Compound	Symmetry	System	Method	Remark	Result
Au	Fm-3m	freestanding 1.31-nm-diameter nanowire oriented along the [111] direction, 55 atoms/cell, 300 K, I ∥ wire axis	RPBE on rescaled r2SCAN geometries	not checked against measurements	ballistic conductance 12.8 G₀; ballistic conductance per cross-sectional area 0.707 ×10¹⁵ S/m²; ratio to the bulk's ballistic conductance per area 0.864; ratio to the bulk's conductivity (at the same constant relaxation time) 0.509
tungsten replacing silicon at a (112)[1-10] symmetrical tilt boundary in C11b MoSi2	-	solute coverage of 1.22 nm⁻²	PBEsol	not checked against measurements	segregation energy from the same sort of site in bulk MoSi2 (negative if bound) (most stable site) -2.52 eV
ZB Al0.67Sc0.33N containing 2.08% magnesium and 2.08% titanium (cation basis)	-	fully relaxed, single Al30Sc16TiMgN48 SQS	HSE06 on r2SCAN+rVV10 geometries	this method missed its lab check	calculated band gap (counting any defect levels) 3.7 eV
bare (10-10) surface of wurtzite ZnO	-	reaction ZnCl2(NMe3)2* + 2 H* (on O) → Zn vacancy holding 2 H + ZnCl2(NMe3)2(g) at a top Zn atom (originally bonded to 3 O), simulation cell with a 1.34 nm² cross-section parallel to the surface	ωB97M-V//r2SCAN+rVV10	not checked against measurements; a state may be metastable	desorption energy of the etch product 2.81 eV
first intermediate in the aqueous cleavage of the Si-N bond of Si(OH)-NH at a corner of the cage Si4(NH)6, whose other corners bear H (a cluster model of silicon nitride) by F⁻	-	3 further explicit waters, etchant at 1 mol/L, associative path; at this point: adduct	ωB97M-V/SMD//B3LYP-D4	-	Si-N Wiberg bond order (bond to the leaving group) 0.57; intrinsic atomic orbital charge on the central Si 1.76 e; intrinsic atomic orbital charge on the leaving N -1.16 e; Si-F Wiberg bond order (new bond) 0.40
Cu2O(100) with 5.6 bridging OH per nm² (a model of copper's native oxide) versus methylated amorphous SiO2 (a model of SiOCH), with 2.8 Si-CH3 and 1.4 OH per nm²	-	initial uptake of tricarbonyl(trimethylenemethane)ruthenium after the inhibitor bis(dimethylamino)dimethylsilane (100 Pa; a layer with a one-molecule gap in each cell wherever it stays, which leaves SiOCH with none), precursor at 10 Pa	transition-state theory on rev-vdW-DF2//r2SCAN+rVV10 (no better than guessing on published processes)	this method missed its lab check on sticking probabilities; first steps on ideal surfaces, not a film's selectivity; one patch of a glass that a learned potential made; the limits are for a further step that takes 1 s or no time; the slab may have a lower form; this approach missed its lab check on selectivity; uptake on SiOCH may be too low; uptake on oxidised Cu is rough	lower limit of log10 of the uptake rate on oxidised Cu over that on SiOCH (150 °C) -5.0; lower limit of log10 of the uptake rate on oxidised Cu over that on SiOCH (250 °C) -5.0; lower limit of log10 of the uptake rate on oxidised Cu over that on SiOCH (350 °C) -4.3; upper limit of log10 of the uptake rate on oxidised Cu over that on SiOCH (150 °C) 1.2; upper limit of log10 of the uptake rate on oxidised Cu over that on SiOCH (250 °C) 3.1; upper limit of log10 of the uptake rate on oxidised Cu over that on SiOCH (350 °C) 4.7
monoclinic Ga2O3	-	nearest-neighbor H_i–N_O pair, charge 0, at a 3-fold site of O, Cs symmetry, local vibrational mode: the highest of 3, mainly a stretch of N-H	r²SCAN	-	share of the mode's kinetic energy (on the defect's H) 0.94; share of the mode's kinetic energy (on the defect's N) 0.06
AlN	P63mc	wurtzite, uniaxial strain perpendicular to the (10-10) plane, in-plane lattice parameters fixed	r²SCAN	on a k-mesh that may miss the band edges	calculated band gap (at 15% tensile strain) 3.22 eV; calculated band gap (at 18% tensile strain) 2.95 eV; calculated band gap (at 19.5% tensile strain) 2.82 eV; calculated band gap (at 21% tensile strain) 2.73 eV
clean (110) facet of W	-	tetrakis(dimethylamido)hafnium adsorbed on a full inhibitor layer of p-toluidine (bound by toluidine → C7H8N* + ½ H2; 2.0 per nm²), less one molecule per cell,, cell footprint 1.48 nm²	r2SCAN+rVV10	-	shortest distance from the molecule's N to the surface's W 2.35 Å; shortest distance from the molecule's Hf to the surface's W 3.16 Å; height of the precursor's Hf above the undisturbed layer's top heavy atom 0.8 Å; net Bader charge of the adsorbed molecule -0.28 e
Wulff shape of monoclinic (P21/c) ZrO2	-	with water at a chemical potential of -1.5 eV from a free molecule's energy at 0 K, built from the faces (-101), (-111), (001), (010), (011), (100), (101), (110), (111)	r2SCAN+rVV10	not checked against measurements	area share of the (-111) faces 32 %; area share of the (111) faces 23 %; area share of the (001) faces 11 %; area share of the (100) faces 6 %; area share of the (010) faces 6 %; area share of the (-101) faces 3 %
a-InGaZnO (In:Ga:Zn = 2:1:1)	-	Zn atom (bonded to 4 O; 3.52 Å from the defect) at interstitial H (charge -1; as a hydroxyl; nearest metals Zn at 2.1 Å, Zn at 2.3 Å, Ga at 2.3 Å, In at 2.7 Å and In at 3.0 Å)	HSE06 on r2SCAN geometries	such values missed their lab check; a learned potential made the glass; it may ionize in a larger cell; metals trap two of the electrons, and in HSE06 such forms are almost never as stable as charge +1; the sign means little, as η is near 1	quadrupole coupling C_Q of ⁶⁷Zn -25.6 MHz
N-doped amorphous In-Zn-O (one N_O, In:Zn = 1:5)	-	site: O, original neighbors: Zn 1.96 Å, Zn 1.98 Å, Zn 2.00 Å, In 2.23 Å, Fermi level: CBM, reference states: ½N2 and ½O2	DD-PBE0	a learned potential made the glass; not checked against measurements, and a related check on crystals missed; a single hole may be bound too weakly; one site in one model	formation energy (charge 0) 4.65 eV